r2SCAN run on Sr2ScInTe4 in P2/m finished: polycrystalline shear modulus in the Voigt-Reuss-Hill approximation = 22.84 GPa, Young's modulus (Voigt–Reuss–Hill average) = 56.50 GPa, Poisson's ratio (Voigt–Reuss–Hill average) = 0.237, polycrystalline longitudinal sound velocity = 3.576 km s⁻¹, shear sound speed (polycrystalline) = 2.100 km s⁻¹, elastic Debye temperature θD = 214.2 K
MACE-MPA-0 (machine-learned potential) run on Nb₄W₂CoNi in R3̄m finished: polycrystalline shear modulus in the Voigt-Reuss-Hill approximation = 64.45 GPa, Young's modulus (Voigt–Reuss–Hill average) = 175.5 GPa, elastic stiffness coefficient c11 = 300.0 GPa, elastic stiffness coefficient c12 = 169.3 GPa, elastic stiffness coefficient c13 = 162.5 GPa, elastic stiffness coefficient c33 = 309.0 GPa
EAM (force field) run on Zr₄FeNi in I422 (remark: doubtful: it relaxed to a cell whose proportions differ from the given one's by over 8%) finished: polycrystalline shear modulus in the Voigt-Reuss-Hill approximation = 36.89 GPa, Young's modulus (Voigt–Reuss–Hill average) = 100.7 GPa, elastic stiffness coefficient c11 = 150.4 GPa, elastic stiffness coefficient c12 = 124.8 GPa, elastic stiffness coefficient c13 = 101.3 GPa, elastic stiffness coefficient c33 = 167.3 GPa
PET-OMat-S (machine-learned potential) run on Lu6In2N in Fm-3m, on the lattice of Sc6In2N finished: polycrystalline shear modulus in the Voigt-Reuss-Hill approximation = 61.97 GPa, Young's modulus (Voigt–Reuss–Hill average) = 158.2 GPa, elastic stiffness coefficient c11 = 182.2 GPa, elastic stiffness coefficient c12 = 85.72 GPa, elastic stiffness coefficient c44 = 73.28 GPa, Poisson's ratio (Voigt–Reuss–Hill average) = 0.276
MACE-MPA-0 (machine-learned potential) run on TaNbAu8 in P4/m finished: polycrystalline shear modulus in the Voigt-Reuss-Hill approximation = 35.74 GPa, Young's modulus (Voigt–Reuss–Hill average) = 100.0 GPa, elastic stiffness coefficient c11 = 208.1 GPa, elastic stiffness coefficient c12 = 143.3 GPa, elastic stiffness coefficient c13 = 147.6 GPa, elastic stiffness coefficient c33 = 196.0 GPa
EAM (force field) run on NiAg8 in I4/mmm finished: polycrystalline shear modulus in the Voigt-Reuss-Hill approximation = 35.10 GPa, Young's modulus (Voigt–Reuss–Hill average) = 95.31 GPa, elastic stiffness coefficient c11 = 168.8 GPa, elastic stiffness coefficient c12 = 65.86 GPa, elastic stiffness coefficient c13 = 99.32 GPa, elastic stiffness coefficient c33 = 137.5 GPa
PET-OMAD-S (machine-learned potential) run on ordered Cd₀.₂₅Zn₀.₇₅S₀.₇₅Se₀.₂₅ in P3m1 finished: polycrystalline shear modulus in the Voigt-Reuss-Hill approximation = 26.66 GPa, Young's modulus (Voigt–Reuss–Hill average) = 70.56 GPa, elastic stiffness coefficient c11 = 101.2 GPa, elastic stiffness coefficient c12 = 50.03 GPa, elastic stiffness coefficient c13 = 41.99 GPa, elastic stiffness coefficient c33 = 130.9 GPa
MACE-MPA-0 (machine-learned potential) run on Al₃BAs₃Sb in Amm2 finished: polycrystalline shear modulus in the Voigt-Reuss-Hill approximation = 32.65 GPa, Young's modulus (Voigt–Reuss–Hill average) = 85.75 GPa, Poisson's ratio (Voigt–Reuss–Hill average) = 0.313, Vickers hardness (empirical model) = 4.930 GPa, polycrystalline longitudinal sound velocity = 5.414 km s⁻¹, shear sound speed (polycrystalline) = 2.823 km s⁻¹
MACE-MPA-0 (machine-learned potential) run on Mn₃Al₃SiGe₂ in Amm2 finished: polycrystalline shear modulus in the Voigt-Reuss-Hill approximation = 85.26 GPa, Young's modulus (Voigt–Reuss–Hill average) = 207.4 GPa, highest Γ-point phonon frequency of the simulation cell = 405.3 cm^-1, ΔE relative to the Fmm2 configuration = 1.767 meV atom⁻¹, Poisson's ratio (Voigt–Reuss–Hill average) = 0.216, polycrystalline longitudinal sound velocity = 6.199 km s⁻¹
MACE-MPA-0 (machine-learned potential) run on Sr₃Mg₂Sb₄ in C2/m finished: polycrystalline shear modulus in the Voigt-Reuss-Hill approximation = 18.99 GPa, Young's modulus (Voigt–Reuss–Hill average) = 47.33 GPa, Poisson's ratio (Voigt–Reuss–Hill average) = 0.246, polycrystalline longitudinal sound velocity = 3.525 km s⁻¹, shear sound speed (polycrystalline) = 2.045 km s⁻¹, elastic Debye temperature θD = 211.8 K
MACE-MPA-0 (machine-learned potential) run on Hf4Ni3 in P6/mmm finished: polycrystalline shear modulus in the Voigt-Reuss-Hill approximation = 58.86 GPa, Young's modulus (Voigt–Reuss–Hill average) = 154.3 GPa, elastic stiffness coefficient c11 = 248.0 GPa, elastic stiffness coefficient c12 = 96.34 GPa, elastic stiffness coefficient c13 = 84.91 GPa, elastic stiffness coefficient c33 = 201.7 GPa
MACE-MPA-0 (machine-learned potential) run on Cd8SeTe7 in Pmm2 finished: polycrystalline shear modulus in the Voigt-Reuss-Hill approximation = 12.07 GPa, Young's modulus (Voigt–Reuss–Hill average) = 32.36 GPa, Poisson's ratio (Voigt–Reuss–Hill average) = 0.340, polycrystalline longitudinal sound velocity = 3.036 km s⁻¹, shear sound speed (polycrystalline) = 1.494 km s⁻¹, elastic Debye temperature θD = 151.4 K
MACE-MPA-0 (machine-learned potential) run on Ag₂CuAl₄ in R3m finished: polycrystalline shear modulus in the Voigt-Reuss-Hill approximation = 28.98 GPa, Young's modulus (Voigt–Reuss–Hill average) = 78.22 GPa, elastic stiffness coefficient c11 = 113.5 GPa, elastic stiffness coefficient c12 = 67.83 GPa, elastic stiffness coefficient c13 = 64.26 GPa, elastic stiffness coefficient c33 = 170.5 GPa
PET-OMat-S (machine-learned potential) run on Li₂SiWO₆ in R3 finished: polycrystalline shear modulus in the Voigt-Reuss-Hill approximation = 39.86 GPa, Young's modulus (Voigt–Reuss–Hill average) = 104.4 GPa, elastic stiffness coefficient c11 = 275.2 GPa, elastic stiffness coefficient c12 = 117.3 GPa, elastic stiffness coefficient c13 = 12.45 GPa, elastic stiffness coefficient c33 = 114.0 GPa
PET-MAD-S 1.6 (machine-learned potential) run on BaCaAg2Te2F2 in P4mm finished: polycrystalline shear modulus in the Voigt-Reuss-Hill approximation = 21.01 GPa, Young's modulus (Voigt–Reuss–Hill average) = 55.40 GPa, elastic stiffness coefficient c11 = 91.32 GPa, elastic stiffness coefficient c12 = 30.73 GPa, elastic stiffness coefficient c13 = 39.57 GPa, elastic stiffness coefficient c33 = 60.44 GPa
PET-OMAD-S (machine-learned potential) run on Pt₂RhAl₃ in P4/mmm finished: polycrystalline shear modulus in the Voigt-Reuss-Hill approximation = 47.37 GPa, Young's modulus (Voigt–Reuss–Hill average) = 131.2 GPa, elastic stiffness coefficient c11 = 214.7 GPa, elastic stiffness coefficient c12 = 185.2 GPa, elastic stiffness coefficient c13 = 171.1 GPa, elastic stiffness coefficient c33 = 218.1 GPa